Calculated properties

We ran rev-vdW-DF2 on CH2CNHCH2* dissociation to CH2CNHCH* + H* on the CoSi(100) surface exposing both Co and Si (remark: not checked against measurements) and found that its reaction energy relative to isolated adsorbed species, without coadsorbate interactions is 0.05 eV.
When the reaction cyclo[CH2CH2CH2CH2CH2CH2CH2CH]* → cyclo[CH2CH2CH2CH2CH2CH2CHCH]* + H* on Ir(111) is calculated with RPBE//rev-vdW-DF2 (remark: not checked against measurements), the reaction energy relative to isolated adsorbed species, without coadsorbate interactions is -0.42 eV.
When Al(CH3)BrCl(a) → AlBrCl(a) + CH3(a) at the Al-terminated Al3Ti(110) surface is calculated with RPBE//rev-vdW-DF2 (remark: this method puts whole depositions too far uphill), the reaction energy relative to isolated adsorbed species, without coadsorbate interactions is 0.25 eV.
We ran RPBE//rev-vdW-DF2 on CCHC* → CHC* + C* on the Si/Ti-terminated C54-TiSi2(131) surface (a < b < c) (remark: not checked against measurements; the surface itself rearranges) and found that its reaction energy relative to isolated adsorbed species, without coadsorbate interactions is 0.82 eV.